MACE-MPA-0 (machine-learned potential) predicts that RbMnCl3 (Pm-3m) has a cell volume per atom of 26.3 Å³ per atom.

r2SCAN predicts that Sr2CaMgCu4Sb4 (C2/m) (+1% biaxial strain in the (001) plane) has a theoretical band gap of 0.00 eV.

rev-vdW-DF2 predicts that In2GaSe2S (P3m1) has a theoretical band gap of 0.32 eV.

PET-OMAD-S (machine-learned potential) predicts that Hg₂CaGe (Fm-3m) has a lowest zone-centre optic mode frequency (negative when imaginary) of 69.93 cm-1.

PET-OMAD-S (machine-learned potential) gives HgZnSeTe (Pmn21) (-1% uniaxial strain along [100]) a ΔE vs. the undeformed cell of 0.395 meV atom⁻¹ and a uniaxial stress σ (positive in tension) of -0.453 GPa.

PBEsol predicts that MoIrNi (P2₁/m) has a theoretical band gap of 0.00 eV.

LDA gives PbSiC2 (Pmm2) (at 2 GPa) a D(E) averaged from about 0.2 eV below to about 0.2 eV above EF of 0.328 states/eV per atom.

AM05 gives Ta₅VRhNi (Pmm2) (remark: doubtful: it includes the strain energy of another functional's geometry) a formation enthalpy of -0.18 eV atom⁻¹.

optPBE-vdW gives Ag₂Au₃In (C2) a formation enthalpy of -0.09 eV atom⁻¹.

PBEsol+D3(BJ) gives CdSnO3 (R-3c) (remark: doubtful: it includes the strain energy of another functional's geometry) a formation enthalpy of -1.53 eV atom⁻¹.

PBEsol predicts that VNbO₄ (P2₁/m) has a D(E) averaged from about 0.4 eV below to about 0.4 eV above EF of 0.335 states/eV per atom, a spin polarization around the Fermi energy of 65.31 % and a maximum atom-resolved spin moment of 1.517 μB.

WC predicts that zinc blende boron phosphide has a direction-averaged hole mass mh (harmonic mean) of 0.281 m₀.

rSCAN gives In2Al6As7Bi (P3m1) a D(E) averaged from about 0.4 eV below to about 0.4 eV above EF of 0.135 states/eV per atom.

GFN1-xTB (tight binding) gives AgBr₃ (R-3m) a theoretical direct gap Eg,dir of 1.343 eV.

LDA (VWN) predicts that VWTi₂C₄ (R-3m) has a D(E) averaged from about 0.2 eV below to about 0.2 eV above EF of 0.392 states/eV per atom.

rMS-RPBEl gives CeAg₃Sb₂ (P-3m1) a cell volume per atom of 22.9 Å³ per atom.